DFT results

Q: What does r2SCAN+rVV10 give for L21 Ni$_2$CuSb(110) (10.4 Å thick film)?
A: The work function is 4.74 eV.

Q: What does HSE give for a (101) thin film of Ta$_3$B$_2$ (film thickness ~9 Å)?
A: The work function is 3.88 eV.

Q: What does GGA-PBEsol give for Sc$_3$Cu$_4$Si$_2$(10$\bar{1}$0) in P$\bar{6}$2m, #189 (11.0 Å thick film)?
A: The work function is 3.56 eV.

Task: estimate the GGA-PBEsol result for a (010) thin film of AuAg$_4$Sn (about 9 Å thick, orientation given in the ordered crystal's axes, with antimony in place of the outermost tin).
Answer: work function 4.50 eV

Task: estimate the GGA-PBEsol result for ScNi$_8$P$_2$(001) in C2/m, #12 (20.2 Å thick film).
Answer: work function 4.71 eV

Q: What does r2SCAN+D4 give for Mg$_2$BiN(11$\bar{2}$0) in R$\bar{3}$m, #166 (9.9 Å thick film)?
A: The work function is 4.14 eV.

Q: What does DFT-LDA give for Nb$_2$Ni$_2$GeSi(010) in Pmc2$_1$, #26 (14.2 Å thick film)?
A: The work function is 4.35 eV.

Q: What does r²SCAN give for VMo$_4$Si$_3$(101) in I4/mcm, #140 (4.3 Å thick film)?
A: The work function is 4.48 eV.